Calculated properties

When FeSb2O6(100) surface (P4_2/mnm, no. 136) (4.7 Å film) is calculated with N12, the workfunction is 6.0 eV. We ran r2SCAN+D4 on ordered Mg0.5Zn0.5O(100) surface (Pmma, no. 51) (14.8 Å film) and found that its surface energy per unit area is 1.1 J/m^2. When the (110) facet of NbRu2Fe intermetallic (P4/mmm, no. 123) (4.4 Å film) is calculated with LDA (remark: doubtful: it includes the strain energy of another functional's geometry), the surface energy per unit area is 2.5 J/m^2. We ran PBEsol on ordered Ta0.5Nb0.5W2(11-20) surface (P-3m1, no. 164) (4.5 Å film) and found that its workfunction is 4.6 eV. When the (101) facet of FeRh4 intermetallic (I4/mmm, no. 139) (7.9 Å film) is calculated with r2SCAN (remark: not the ground state; doubtful), the total magnetic moment per atom is 0.7 μB/atom. We ran HSE06 on the neutral Se vacancy in CrAsSe (Pca2_1, no. 29) (24-atom cell, from the pure elements) (remark: doubtful: it includes the strain energy of another functional's geometry) and found that its formation energy E_f is 3.0 eV. We ran PBEsol on neutral H in an interstitial position in WPt2Ni2 intermetallic (C2/m, no. 12) (30-atom cell, from the pure elements) and found that its formation energy E_f is 0.1 eV. We ran OFR2 on neutral S on the Br site in ScBi2S4Br (C2/m, no. 12) (48-atom cell) and found that its net spin magnetisation per cell is 1 Bohr magnetons. When a (100)-oriented film of ZrNb2C2 (zirconium niobium carbide) (about 10 Å thick (on the ordered crystal's own axes), with Ge for the outermost C) is calculated with HISS, the density of states within about 0.2 eV of the Fermi energy is 0.321 states/eV per atom. We ran r2SCAN on the (100) facet of SrMg2PtSi (strontium magnesium platinum silicide) (I4mm, no. 107) (11.0 Å film) and found that its density of states within about 0.2 eV of the Fermi energy is 0.531 states/eV per atom. We ran HSE06 on the (001) facet of LiO (lithium oxide) (Pnma, no. 62) (6.2 Å film) and found that its average nearest-neighbor distance is 1.683 Å, its film thickness measured between the outermost atomic centers is 4.441 Å and its minimum atomic pair distance r_min is 1.464 Å. When the (110) surface of Ni (Fm-3m) (7.3 Å film) is calculated with r2SCAN, the workfunction is 4.2 eV. In experiments on the (110) surface of Ni (Fm-3m), the work function is 5.04 eV (fcc, single crystal, (110) face, photoemission). When SrPdZnGa2 intermetallic (I-4m2, no. 119) is calculated with BEEF-vdW, the density of states within about 0.2 eV of the Fermi energy is 0.531 states/eV per atom. When the neutral P vacancy (site 2 of 2) in Al7P4As3 (P1, no. 1) (28-atom cell) is calculated with PBEsol (remark: doubtful: the moment doesn't fit the electron count, so bands are partly filled on this k-mesh), the net spin magnetisation per cell is 0.833 Bohr magnetons and the largest on-site spin moment is 0.048 Bohr magnetons. When neutral Y on the Al site (5-fold site) in YAl6 intermetallic (P4/nbm, no. 125) (28-atom cell, Al-rich) is calculated with r2SCAN, the formation energy E_f is 0.9 eV. We ran DD-RSH-CAM on the neutral Sn vacancy (site 2 of 3) in ZrSn3S7Se (P3m1, no. 156) (36-atom cell) (remark: doubtful) and found that its calculated largest gap near EF is 0.800 eV. When neutral Se on the In site (site 7 of 8) in a sheet of ordered InTe0.25Se0.375S0.375 (32-atom cell) is calculated with vdW-DF2, the net spin magnetisation per cell is 1 Bohr magnetons and the largest on-site spin moment is 0.393 Bohr magnetons. We ran r2SCAN+SOC on ordered PbS0.6Se0.4(110) surface (C2/m, no. 12) (8.0 Å film) (remark: doubtful: it includes the strain energy of another functional's geometry) and found that its surface energy per unit area is 0.3 J/m^2. When WSeS (C2/m, no. 12) is calculated with r2SCAN+D3(BJ), the calculated density is 8.440 g/cm3, the average nearest-neighbor distance is 2.444 Å, the a-axis lattice constant is 26.19 Å, the unit-cell parameter b is 3.233 Å, the c-axis length is 5.588 Å and the β angle of the conventional unit cell is 101.2 deg. We ran r2SCAN+D3(BJ) on C substituting for N (site 1 of 2) in CoN2O2I (Pnma) (1 in 16) and found that its substitutional energy is -0.9 eV. We ran vdW-DF3-opt1 on Ta2NbAsP2 (Amm2, no. 38) and found that its density of states within about 0.2 eV of the Fermi energy is 0.182 states/eV per atom. We ran r2SCAN+D3(BJ) on the neutral Rb vacancy in vacancy-ordered double perovskite Rb2ZrCl6 (Fm-3m, no. 225) (36-atom cell, from the pure elements) (remark: doubtful: it includes the strain energy of another functional's geometry) and found that its formation energy E_f is 6.2 eV. We ran PET-OMat-S (machine-learned potential) on ordered AlAs0.3P0.5Sb0.2 (Pm, no. 6) and found that its formation enthalpy is -0.2 eV atom⁻¹. We ran HSE06 on substitutional Pd on the Pt site (site 1 of 2) in FePt3 intermetallic (P4/mmm, no. 123) (1 in 24) and found that its density of states within about 0.4 eV of the Fermi energy is 0.477 states/eV per atom, its net spin magnetisation per cell is 0.000 Bohr magnetons and its largest on-site spin moment is 3.903 Bohr magnetons.